DFT results

| Formula | Case | Method | Remark | Base-10 logarithm of the per-site net rate in s⁻¹ at 150 °C, assuming no competing reactions | Base-10 logarithm of the per-site net rate in s⁻¹ at 250 °C, assuming no competing reactions | Base-10 logarithm of the per-site net rate in s⁻¹ at 350 °C, assuming no competing reactions |
|---|---|---|---|---|---|---|
| hydroxylated m-HfO2(-111) (2.3 terminal OH/nm², 2.3 bridging OH/nm²) | reaction Hf(NMe2)4 → Hf(NMe2)3* + NMe2* (Hf(NMe2)4 = tetrakis(dimethylamido)hafnium) at a full inhibitor layer of aniline (bound by aniline + OH* → C6H6N* + H2O; 4.6 per nm²), less one molecule per cell,, 10 Pa gas pressure, 1.31 nm² cell | transition-state theory on r2SCAN+rVV10 | not checked against measurements; from a constrained structure, not a true saddle; the final products' energy is unknown; with estimated vibrations | -48.8 | -41.1 | -35.9 |